DFT results

Calculations on aluminum on a hafnium site at a coherent twin boundary on (111) passing through the cation plane in hafnium nitride (HfN) in Fm-3m with PBEsol on r2SCAN geometries (remark: not checked against measurements) yield a segregation energy (on the site nearest the fault plane, negative if bound) of 1.344 eV and a segregation energy (on the lowest site near the fault, negative if bound) of -0.108 eV.
With PBEsol on HSE06 geometries, we obtain for Bi on Si's site in beta-Si3N4 in P63/m (charge -2, spin 1/2, about Cs symmetry, nucleus: N with 3 Si at 1.74 to 1.75 Å, 3.3 Å from the atom with the most spin, mean of 2 alike) an isotropic ¹⁴N hyperfine coupling a of 4.14 MHz, an axial ¹⁴N hyperfine coupling b (A∥ = a + 2b) of 0.71 MHz, a quadrupole coupling eQVzz/h of ¹⁴N of -2.22 MHz and a net spin on the atom (in its Voronoi cell) of 0.025 electrons.
With DD-r2SCAN, we obtain for germanium-site mercury (Hg_{Ge}) in argutite (germanium dioxide) (spin magnetic moments of 1 and 0 μB in charge states -1 and -2, respectively) (remark: such values missed their lab check) an emission width at 0 K (electron capture at charge -1) of 0.67 eV and an emission width at 0 K (hole capture at charge -2) of 0.59 eV.
With PBE0-D3(BJ)//ωB97X-D3(BJ), we obtain for the gas-phase dissociative electron attachment e⁻ + NbPhF4 → NbF4 + Ph⁻ (remark: not checked against measurements) a thermochemical threshold energy at 0 K of 1.83 eV.
With DD-r2SCAN, we obtain for the hydrogen–yttrium complex (H_{i}–Y_{Zr}) in monoclinic zirconia in P21/c (lowest-energy structure taken separately for each charge) (remark: not checked against measurements) a lowest principal value of the elastic dipole (positive if it expands the crystal) (charge 0) of 4.4 eV, a middle principal value of the elastic dipole (positive if it expands the crystal) (charge 0) of 8.8 eV and a highest principal value of the elastic dipole (positive if it expands the crystal) (charge 0) of 13.9 eV.
Calculations on a surface Ga atom (bonded to 3 As, and to I of the adsorbate; 0.2 Å below the adsorbate-free surface's top heavy atom) beside reacted SiH2I2 (split into H2ISi (on As) and I (on Ga)) on clean GaAs(110) (surface coverage 0.74 nm⁻²) with r2SCAN+rVV10 (remark: other products may be lower) yield a shortest bond length Ga-As of 2.43 Å, a longest bond length Ga-As of 2.55 Å and a bond length Ga-I (to the adsorbate) of 2.55 Å.
With LAK with a full core hole on r2SCAN geometries, we obtain for an O atom (neighbours Zn at 2.00 Å (which has 4 O), Zn at 2.02 Å (4 O), Zn at 2.07 Å (4 O), In at 2.12 Å (4 O); 2.32 Å from the defect) at an O vacancy (charge +2; the missing O was bonded to 2 In and 1 Zn; nearest metals Zn at 2.1 Å, In at 2.4 Å, In at 2.8 Å, Zn at 3.1 Å and Zn at 3.1 Å) in amorphous In-Ga-Zn-O (In:Ga:Zn = 2:1:3) (1 eV smearing, energy calibration from the experimental ZnO peak position) (remark: not checked against measurements; a learned potential made the glass; includes a lasting rearrangement of the glass) a peak cross-section of the O K-edge absorption (1st of 3 peaks) of 1.10 Mb, a peak cross-section of the O K-edge absorption (2nd of 3 peaks) of 0.92 Mb and a peak cross-section of the O K-edge absorption (3rd of 3 peaks) of 0.33 Mb.
With rev-vdW-DF2, we obtain for the band of the rock of CH3 bonded to Si (the highest in wavenumber of 3 such; 3 modes per cell) at the reacting site after the step SiMe3(NMe2) → SiMe3* + NMe2* on Cu(111) (clean) (in-plane cell area of 0.9 nm²) (remark: such values missed their lab check in r2SCAN+rVV10; the product may have lower forms) a harmonic wavenumber (intensity-weighted mean) of 813 cm-1.
Calculations on the reaction Al(iPr-amd)Cl* → Al(iPr-amd)* + Cl* on Al/Cu-terminated θ-CuAl2(101) (iPr-amd: N,N'-diisopropylacetamidinate) with optB88-vdW//rev-vdW-DF2 (remark: this method puts whole depositions too far uphill) yield a reaction energy (each species adsorbed separately) of 0.34 eV.
With DFT (r2SCAN), we obtain for oxygen-site selenium (Se_{O}) in beta-gallium oxide in C2/m (O site with 3 Ga ligands, mean bond length 1.91 Å, net spin moment 1 μB when the charge is +1 and 0 μB when it is 0) (remark: one charge is never the lowest (negative U); such barriers missed their lab check, and real ones can be far lower) a classical capture barrier from the configuration-coordinate curves (electron capture at charge +1) of 0.50 eV and a Marcus capture barrier (electron capture at charge +1) of 0.64 eV.
Calculations on an O atom (bonded to 3 Ga; 3.97 Å from the defect) at an O vacancy holding one H (charge +1; as H on metal; the missing O was bonded to 2 Ga and 1 Zn; nearest metals Ga at 1.9 Å, Zn at 2.0 Å, Ga at 2.5 Å, Ga at 2.5 Å and Zn at 3.5 Å) in a-GaZnO (Ga:Zn = 2:1) with DFT (r2SCAN) (remark: such values missed their lab check; a learned potential made the glass; includes a lasting rearrangement of the glass) yield a quadrupole coupling C_Q of ¹⁷O of 6.00 MHz and a field-gradient asymmetry η of 0.20.
Calculations on the reaction O-InEt2* + NH3 → O-InEt(NH2)* + C2H6 (co-reactant's ligand exchange; following O-H* + InEt3 → O-InEt2* + C2H6; the grafted In is bonded to one O and one OH of the surface) on α-cristobalite SiO2(101) with 4.9 single silanols per nm² (1.63 nm² cell) with transition-state theory on RPBE//r2SCAN+rVV10 (remark: r2SCAN+rVV10 missed its lab check on barriers; a lower path may exist) yield a log10 of the rate constant of crossing the barrier in s⁻¹ (from the adsorbed state, 300 °C) of 1.7 and a log10 of the rate constant of crossing the barrier in s⁻¹ (from the adsorbed state, 400 °C) of 3.4.
Calculations on an O atom (bonded to 3 In and 1 Zn; 2.60 Å from the defect) at an O vacancy holding two H (charge 0; as two H on metals; the missing O was bonded to 3 In; nearest metals In at 2.0 Å, In at 2.3 Å, In at 2.5 Å, Zn at 2.9 Å and In at 3.4 Å) in a-InZnO (In:Zn = 5:1) with LAK on r2SCAN geometries (remark: such values missed their lab check; a learned potential made the glass) yield a quadrupole coupling C_Q of ¹⁷O of 0.94 MHz.
Calculations on Ta on Bi's site in rhombohedral Bi2Te3 in R-3m with r2SCAN+rVV10 (remark: the spin is unsure) yield a unpaired electrons (charge +2) of 0.0, a unpaired electrons (charge +1) of 1, a unpaired electrons (charge 0) of 2, a local moment on the Ta atom (charge +1, in its PAW sphere) of 0.67 μB and a local moment on the Ta atom (charge 0, in its PAW sphere) of 1.16 μB.
Calculations on S-for-anion substituted Pca21 HfO2, 1.56% of the anion sites (polarization flipped uniformly in a stress-free Hf32O63S cell, Pbcm route with oxygen moving to the other side of the cation planes) with DFT (LDA) (remark: not checked against measurements) yield a switching barrier of 147.3 meV per formula unit, an energy of the reversed state relative to the start, with the dopants left in place of 0.1 meV per formula unit and a spontaneous polarization (half the charge switched along c) of 64.6 μC/cm².
Calculations on rock salt Zn0.67Mg0.33O with Zr on 2.08% of the cation sites and compensating vacancies on 2.08% of the cation sites (stress-free, one quasi-random Zn30Mg16ZrO48 cell) with DFT (LDA) (remark: the same calculation in r2SCAN+rVV10 missed its lab check) yield an energy relative to the wurtzite phase of 14.0 meV per formula unit.
With hybrid DFT (HSE06), we obtain for an As dangling bond backed by two Ga and one As, near the Al2O3/As-terminated GaAs(001) interface (1.6 Å into the GaAs from interface 2, the lower As-terminated (001) face of GaAs against Al2O3, total charge 0, reaction: among the atoms of As-H + HF, a step that breaks As-H, As-H, Ga-As and Al-F and forms As-As, As-H, Ga-H, Al-F, O-Al and Al-F) (remark: one path at one site in one model; an end point may not be fully relaxed; not checked against measurements) a reaction energy (final less initial state) of 0.53 eV.
Calculations on aluminum-site hafnium (Hf_{Al}) in niobium trialuminide (NbAl3) in I4/mmm (lowest of the nonequivalent sites, elemental-reference or zero-vacancy-energy bounds for the rich limits, equilibrium with other compounds disregarded) with RPBE on r2SCAN geometries (remark: not checked against measurements) yield a solution energy (Nb-rich, Hf from bulk Hf) of 0.30 eV and a solution energy (Al-rich, Hf from bulk Hf) of 0.86 eV.
With B3LYP-D4/C-PCM with no outer waters, we obtain for aqueous-phase [GeCl(OH)2]− (trigonal-pyramidal geometry, singlet state) a bond length from Ge to Cl of 2.482 Å, a shortest bond length from Ge to hydroxide of 1.877 Å and a longest bond length from Ge to hydroxide of 1.892 Å.
With DD-PBE0 + transition-state theory with r2SCAN prefactors, we obtain for an O vacancy with two H inside, in amorphous InGaZnO (cation ratio In:Ga:Zn = 4:2:3) (averaged over sites) (remark: a learned potential made the glass; not checked against measurements; in r2SCAN it would probably ionise first at some sites; leaves out hops that are too fast for the theory, which lowers the mean) a log10 of the lowest-barrier hop's rate per second (charge 0, H moves among the metals, at 400 °C) of 7.7.
With PBE0-D3(BJ) on r2SCAN+rVV10 geometries, we obtain for the reaction Si-O + H2S → Si-SH + H-O of one molecule with one Si-O bond in Si2N2O with an amorphous structure (representative scissile bond of 1.61 Å, attacked Si center bearing 1 O and 3 N, departing O 2-fold coordinated by Si with a bond angle of 163°) (remark: the same calculation in r2SCAN+rVV10 missed its lab check on reaction energies; a learned potential made the glass; other bonds change too) a reaction energy (from the free gas and the empty glass, negative if favourable) of 2.56 eV.
With LAK on r2SCAN geometries, we obtain for an H atom (of a hydroxyl; nearest O at 0.975 and 1.89 Å; its O has Zn at 1.97 Å (which has 4 O), In at 2.17 Å (6 O), In at 2.60 Å (6 O)) at interstitial H (charge -1; as a hydroxyl; nearest metals Zn at 2.4 Å, In at 2.6 Å, Ga at 2.6 Å, In at 2.7 Å and In at 2.9 Å) in amorphous In-Ga-Zn-O (In:Ga:Zn = 3:1:1) (remark: such values missed their lab check, which had only other elements; a learned potential made the glass; metals trap two of the electrons, and in HSE06 such forms are almost never as stable as charge +1; includes a lasting rearrangement of the glass) a quadrupole coupling C_Q of ²H of 0.260 MHz and a field-gradient asymmetry η of 0.04.
With rev-vdW-DF2, we obtain for an ordered monolayer of the thiol C6H5F9S (R-SH → RS* + ½ H2, R = 1H,1H,2H,2H-perfluorohexyl) on unmodified gold (111) (2.75 molecules/nm², 1 per cell) (remark: not checked against measurements; without the herringbone reconstruction) a work function of the uncoated surface of 5.48 eV.
Calculations on neutral Si–Ge bond hydrolysis in Si(GeH3)(OH)F–GeH3 (SiGe cluster model) in water (3 additional explicit water molecules, pure water, associative mechanism) with ωB97M-V/SMD//B3LYP-D4 (remark: this method missed its lab check) yield an electronic energy of the reactant complex relative to the separated reactants of -36.9 kJ/mol, an electronic energy of the first transition state relative to the separated reactants (Si-O forms and 2 H transfers) of 10.1 kJ/mol, an electronic energy of the first intermediate relative to the separated reactants (adduct) of 3.3 kJ/mol, an electronic energy of the second transition state relative to the separated reactants (Si-Ge breaks) of 15.7 kJ/mol, an electronic energy of the second intermediate relative to the separated reactants (with the bond broken and a new group on the center) of 1.6 kJ/mol and an electronic energy of the third transition state relative to the separated reactants (2 H transfers) of 18.4 kJ/mol.
Calculations on the F-43m ZnTe host with iodine incorporated at 3.12% of the tellurium lattice positions (5.6×10²⁰ cm⁻³) (neutral dopants in a periodic supercell, lattice constants fixed at the undoped r2SCAN+rVV10 values, without SOC) with DFT (r2SCAN) (remark: not checked against measurements) yield a shift of the valence band edge on doping (aligned at the host's cores) of -0.062 eV, a spectral weight kept by the valence band edge of 98 %, a share of the valence band edge on I of 1.0 %, a shift of the conduction band edge on doping (aligned at the host's cores) of -0.068 eV, a spectral weight kept by the conduction band edge of 98 % and a share of the conduction band edge on I of 1.7 %.
Calculations on an O atom (bonded to 1 In and 2 Ga; 3.01 Å from the defect) at an O vacancy (charge +2; the missing O was bonded to 3 Ga; nearest metals Ga at 2.1 Å, Ga at 2.4 Å, Ga at 2.5 Å, In at 3.2 Å and Ga at 3.3 Å) in a-InGaO (In:Ga = 1:2) with HSE06 on r2SCAN geometries (remark: such values missed their lab check; a learned potential made the glass) yield a quadrupole coupling C_Q of ¹⁷O of 4.61 MHz.
Calculations on layered hexagonal phase of GaN containing lithium at 8.33% and zirconium at 16.7% of the cation sites, constrained to stay flat (zero pressure, one Ga36Zr8Li4N48 SQS) with r2SCAN+rVV10 yield an effective coordination number of Ga of 3.8, a mean bond length of Ga of 1.969 Å, an effective coordination number of Zr of 4.5, a mean bond length of Zr of 2.103 Å, an effective coordination number of Li of 4.2 and a mean bond length of Li of 2.112 Å.
Calculations on O_i point defect near the interface of a-HfO2 on a-Al2O3 (1.8 Å from interface 1 in a-HfO2, coordinated by 2 Al and 1 O in the +2 charge state and by 4 Al in the -2 charge state) with hybrid DFT (HSE06) (remark: one site in one model; its depth differs with its charge) yield a net spin moment (charge state -1) of 1 μB, a length of the O atom's shortest bond, to Al (charge state -1) of 1.955 Å, an intrinsic atomic orbital (IAO) charge of the O atom (charge state -1) of -0.48 e and a largest Hirshfeld spin of one atom, on O (charge state -1) of 0.75 μB.
With DFT (r2SCAN), we obtain for an O atom (bonded to 2 Ga and 1 Zn; to 3 Ga and 1 Zn without the defect; 2.91 Å from the defect) at an O vacancy (charge 0; the missing O was bonded to 2 Ga and 1 Zn; nearest metals Zn at 1.6 Å, Ga at 1.7 Å, Ga at 1.7 Å, Ga at 3.2 Å and Ga at 3.7 Å) in a-GaZnO (Ga:Zn = 5:1) (remark: such values missed their lab check; a learned potential made the glass) a quadrupole coupling C_Q of ¹⁷O of 4.38 MHz and a field-gradient asymmetry η of 0.88.
Calculations on the second intermediate in the aqueous cleavage of the Si-Si bond of SiF3-Si(SiH3)2GeH3 (a cluster model of SiGe) by HF (3 further explicit waters, etchant at 1 mol/L, associative path; at this point: adduct) with ωB97M-V/SMD//B3LYP-D4 yield a Si-Si Wiberg bond order (bond to the leaving group) of 0.79, an intrinsic atomic orbital charge on the central Si of 1.72 e, an intrinsic atomic orbital charge on the leaving Si of -0.23 e and a Si-O Wiberg bond order (new bond) of 0.30.
Calculations on an O atom (bonded to 2 Ga and 2 Zn; to 1 Ga and 2 Zn without the defect; 3.88 Å from the defect) at interstitial H (charge -1; as a hydroxyl; nearest metals Ga at 2.5 Å, Zn at 2.5 Å, Zn at 2.6 Å, Ga at 2.7 Å and In at 2.9 Å) in amorphous In-Ga-Zn-O (In:Ga:Zn = 1:3:2) with DFT (r2SCAN) (remark: not checked against measurements; a learned potential made the glass; metals trap two of the electrons, and in HSE06 such forms are almost never as stable as charge +1; includes a lasting rearrangement of the glass; without the cell's charged background, about 0.2 eV higher per unit of positive charge; with the core hole its sign may differ) yield an initial-state O 1s binding-energy shift (relative to its element's mean in the defect-free film) of 0.83 eV and an initial-state O 1s binding-energy shift (relative to the same atom without the defect) of 0.53 eV.
Calculations on Ag interstitial in a-GeSe (q = -1 e, Fermi level in mid-gap, arithmetic mean over the global-minimum sites of the cells) with r2SCAN+rVV10 on r2SCAN geometries (remark: not checked against measurements; a learned potential made the glass) yield a solution energy (against bulk Ag) of 0.02 eV and a solution energy (against a free Ag atom) of -3.15 eV.